Calculated properties

With PBEsol (partly with r2SCAN force constants) + T-matrix and Boltzmann transport, we obtain for V on C's site in 4H-SiC (P63mc) (4H polytype, quasi-cubic (k) C site, charge +3, V relaxed off the site, like an interstitial beside a vacancy, no free-carrier scattering, averaged over directions) (remark: the same calculation in r2SCAN missed its lab check on dopants that give free carriers; the defect's scattering is probably a little low; from a small supercell, whose images affect the defect strongly) a critical defect concentration for a 10% drop in κL at 300 K of 1.4e+18 cm⁻³ and a critical defect concentration for a 50% drop in κL at 300 K of 2.6e+19 cm⁻³.